Calculated properties

CsMg4P3 (space group P4/mmm); HSEsol; calculated minimum direct band gap 2.02 eV; density 2.73 g/cm^3; signed distance to the hull of all other phases (positive above) 1 meV atom⁻¹
In3 Li3 Mn2 O8 (space group P-4m2, tetragonal); r2SCAN+U; largest site-resolved magnetic moment 4.23 μB; net magnetization 0.00 T; min(E_non-FM) − EFM -45 meV per magnetic atom
Ti4CoGeSb2 (space group I4/mcm), no spin; r2SCAN; density 7.08 g/cm^3; atomisation energy per atom 4.55 eV/atom; D(EF) 1.04 per eV per atom
Br6 Cu1 Se2 (space group P-1, triclinic); r2SCAN+rVV10; magnetic moment 0.00 μB/atom
Ag1 F3 (space group R-3c, rhombohedral); r2SCAN; density 4.45 g/cm^3
Mn2Be17 (space group R-3m); PBE; volume 8.3 Å³ per atom
MnCuH2 (space group P4/mmm); r2SCAN; largest site-resolved magnetic moment 3.52 μB; net magnetization 0.00 T; absolute value of the spin polarization at EF 0.0 %; min(E_non-FM) − EFM -85.1 meV per magnetic atom
F1 Li1 (space group Cmc21, orthorhombic); HSE06; magnetic moment 0.00 μB/atom
MgCoGe (space group P4/nmm), no spin; r2SCAN; heat of formation -0.21 eV/atom
Cs2SrBr2Cl2 (space group I212121); r2SCAN+rVV10; density 3.77 g/cm^3; signed distance to the hull of all other phases (positive above) 73 meV atom⁻¹; atomisation energy per atom 3.66 eV/atom
O12 Pb3 Tc4 (space group P4/mmm, tetragonal); PBEsol; magnetic moment 0.00 μB/atom
Be1 H3 Li1 (space group P-1, triclinic); r2SCAN; density 0.78 g/cm^3; signed distance to the hull of all other phases (positive above) 1 meV atom⁻¹; atomisation energy per atom 2.75 eV/atom
Cu1 F6 Ti1 (space group P-1, triclinic); r2SCAN; volume 12.6 Å³ per atom
Ce2 O9 Ti3 (space group P4/mmm, tetragonal); r2SCAN+U (remark: the magnetic order is undecided); magnetic moment 0.14 μB/atom
In4 Pt5 U2 (space group P-3m1, trigonal); r2SCAN; largest site-resolved magnetic moment 2.25 μB; net magnetization 0.00 T; absolute value of the spin polarization at EF 0.0 %; min(E_non-FM) − EFM -59 meV per magnetic atom
Cs2 F6 Si1 (space group P-3m1, trigonal); DD-r2SCANH with spin-orbit coupling; difference between the lowest direct and fundamental band gaps (E_dir − Eg) in DD-r2SCANH 0.00 eV